P63/mmc NbSe2(0001) on F-43m InP(110); r2SCAN+rVV10; shortest nearest-neighbour distance across the interface 2.40 Å; interface dipole (ID) 0.790 eV
cubic Rh (110)/monoclinic YTaO4 (001) stack, coincidence cell 2; r2SCAN+rVV10; shortest nearest-neighbour distance across the interface 2.00 Å; interface dipole (ID) -0.318 eV
Pm-3m Ti3InN(100) on Fd-3m MgAl2O4(100); r2SCAN+rVV10; shortest nearest-neighbour distance across the interface 1.83 Å
ZrGe2/Ga2AsSb (001) interface; r2SCAN with HSE06 band edges (remark: this method failed a lab check: a barrier's change between two contacts on one III–V crystal; this method failed a lab check: a barrier's change between two nitrides or other such compounds on Si or Ge); n-type barrier height 0.0980 eV; p-type barrier height 0.314 eV
Pm-3m CsBr(110) on P21/m TiS3(001); r2SCAN+rVV10 with HSE06 band edges; valence band offset ΔEv (positive if lower in the substrate) -0.432 eV; conduction band offset ΔEc (positive if lower in the substrate) 4.05 eV
tetragonal CuBSe2 (101)/cubic Si (110) heterostructure, coincidence cell 2; r2SCAN+rVV10 with HSE06 band edges; valence band offset ΔEv (positive if lower in the substrate) -0.110 eV; conduction band offset ΔEc (positive if lower in the substrate) 1.12 eV
Sb2Te2Se on GeI2; r2SCAN+rVV10 with HSE06 band edges; conduction band offset ΔEc (positive if lower in the bottom layer) -0.831 eV
Ru-doped Cu at 900 K; r²SCAN; ΔG_seg at grain boundaries -0.182 eV; E_seg at the most stable site -0.251 eV; excess volume per solute atom 3.06 Å^3
cubic BaSnO3 (100) with a TaN (11-20) (P-62m) overlayer; r2SCAN+rVV10 with HSE06 band edges (remark: this method failed a lab check: a barrier's change between two metals on one substrate); n-type barrier height 0.302 eV; p-type barrier height 2.28 eV
tetragonal SrCu2O2 (100)/rhombohedral LiCoO2 (0001) stack; r2SCAN+rVV10; work per unit area to separate the interface into two free surfaces 1.54 J m-2; shortest nearest-neighbour distance across the interface 1.79 Å; interface dipole (ID) 1.83 eV
F-43m SiC(110) on P4mm BaTiO3(100); r2SCAN+rVV10; work per unit area to separate the interface into two free surfaces 2.07 J m-2; shortest nearest-neighbour distance across the interface 1.65 Å; interface dipole (ID) 1.51 eV
Fm-3m Ni(100) on P21 HfZrO4(001) [ferroelectric hafnia (100)]; r2SCAN+rVV10; shortest nearest-neighbour distance across the interface 1.95 Å; interface dipole (ID) 0.577 eV
rhombohedral RbLuS2 (0001)/cubic GaP (111)B stack; r2SCAN+rVV10; work per unit area to separate the interface into two free surfaces 0.590 J m-2; shortest nearest-neighbour distance across the interface 3.40 Å; interface dipole (ID) -3.27 eV
Pm-3m TmTl(110) on P4/nmm SmSF(001); r2SCAN+rVV10; shortest nearest-neighbour distance across the interface 2.66 Å; interface dipole (ID) -0.847 eV
cubic Au (110)/rhombohedral KLuS2 (10-14) stack, coincidence cell 2; r2SCAN+rVV10 (remark: this method failed a lab check: work of separation); work per unit area to separate the interface into two free surfaces 1.04 J m-2
cubic ScPt3 (100)/rhombohedral Th3N4 (0001) stack; r2SCAN+rVV10; shortest nearest-neighbour distance across the interface 2.06 Å; interface dipole (ID) 1.14 eV